First-principles data

| compound | space group | method | theoretical bandgap [eV] |
|---|---|---|---|
| LuTe | No. 187 | DFT-r2SCAN | 0.00 |